DFT results

TiW2MoAl12 in #25, neutral Al-site vacancy (V_Al) (site 1 of 8), 32-atom cell; r2SCAN-L; density of states within about 0.4 eV of the Fermi level 0.217 states/eV per atom
Zr8In2C3N3 in #164, neutral N-site vacancy (V_N) (site 2 of 2), 48-atom cell; DFT (PBEsol); density of states within about 0.4 eV of the Fermi level 0.331 states/eV per atom
CaFe4Sb12 skutterudite, As incorporated on the Sb sublattice (As_Sb), 1 in 24; r2SCAN meta-GGA; density of states within about 0.4 eV of the Fermi level 0.429 states/eV per atom; spin polarisation near the Fermi level -80.74 %; net spin moment of the cell 3.979 μB; largest spin moment on one atom 0.855 μB
ZrTi4VN6 in #1, neutral vanadium antisite on the Ti site (site 2 of 4), 36-atom cell; vdW-DF-cx; density of states within about 0.4 eV of the Fermi level 0.429 states/eV per atom
Nb2RuIr9 in #123, neutral Ru antisite on the Nb site (Ru_Nb), 48-atom cell; SG4; density of states within about 0.4 eV of the Fermi level 0.783 states/eV per atom
IrRh2Ni5 in I4/mmm, In substituting for Ir, 1 in 4; DFT (PBEsol); density of states within about 0.4 eV of the Fermi level 1.611 states/eV per atom; spin polarisation near the Fermi level -19.16 %; largest spin moment on one atom 0.749 μB
Ta3W5 in #229, vanadium incorporated on the Ta sublattice, 1 in 12; r2SCAN meta-GGA; density of states within about 0.4 eV of the Fermi level 0.548 states/eV per atom
Sc2S in P63mc, neutral Sc vacancy (site 2 of 2), 24-atom cell; DFT-LDA; density of states within about 0.4 eV of the Fermi level 0.969 states/eV per atom
TiTa3Nb2C3 in #156, neutral Ti-site vacancy (V_Ti), 36-atom cell; optB88-vdW; density of states within about 0.4 eV of the Fermi level 0.502 states/eV per atom
Sr2Pt3AgAl4 in #115; DFT (PBEsol); density of states within about 0.4 eV of the Fermi level 0.553 states/eV per atom
Sn3TeSe8 in #166; PBEsol+D3; density of states within about 0.4 eV of the Fermi level 0.168 states/eV per atom
CaMg11Pd in #12, Cd incorporated on the Mg sublattice (Cd_Mg) (next to 10 Mg), 4.55% Cd; HSE06 hybrid DFT; density of states within about 0.4 eV of the Fermi level 0.409 states/eV per atom
Fe3Pt2Pd2Ni3 in P4mm, Co substituting for Ni (next to 4 Fe, 4 Ni and 4 Pt), 6.67% Co; r2SCAN meta-GGA; density of states within about 0.4 eV of the Fermi level 0.799 states/eV per atom; spin polarisation near the Fermi level -57.95 %; net spin moment of the cell 65.66 μB; largest spin moment on one atom 3.189 μB
IrPt3Sb8 in #148, Bi incorporated on the Sb sublattice (Bi_Sb) (next to 3 Pt and 1 Sb), 6.25% Bi; DFT-LDA; density of states within about 0.4 eV of the Fermi level 0.400 states/eV per atom
Zr4O in #148; DFT (PBEsol); density of states within about 0.4 eV of the Fermi level 0.698 states/eV per atom
LaIrPdAs2 in #129, Zr incorporated on the La sublattice (Zr_La), 1 in 8; BEEF-vdW; density of states within about 0.4 eV of the Fermi level 0.466 states/eV per atom
Sr2ZnGa4Al3 in P-4m2, neutral Ga vacancy (site 3 of 3), 30-atom cell; DFT (PBEsol); density of states within about 0.4 eV of the Fermi level 0.292 states/eV per atom
Ru2PtCuAl2 in #123, Zn incorporated on the Pt sublattice (Zn_Pt), 1 in 4; MS-PBEl; density of states within about 0.4 eV of the Fermi level 0.773 states/eV per atom
Fe2Ni5 in C2/c; r2SCAN+rVV10; density of states within about 0.4 eV of the Fermi level 0.831 states/eV per atom; spin polarisation near the Fermi level -66.78 %; largest spin moment on one atom 3.108 μB
La2Pd4ZnAl3 in C222, Y substituting for La, 1 in 8; DFT (PBEsol); density of states within about 0.4 eV of the Fermi level 0.710 states/eV per atom
Au3CuIn2 in #99; MS-B86bl; density of states within about 0.4 eV of the Fermi level 0.327 states/eV per atom
Sn7Ge2Si7 in P2; OFR2; density of states within about 0.4 eV of the Fermi level 0.049 states/eV per atom
UNi4Zn in #216, Co incorporated on the Ni sublattice (Co_Ni), 1 in 16; r2SCAN meta-GGA; density of states within about 0.4 eV of the Fermi level 1.169 states/eV per atom
AlB2-type VB2 in P6/mmm, Co substituting for V, 25% Co; DFT (PBEsol); density of states within about 0.4 eV of the Fermi level 0.466 states/eV per atom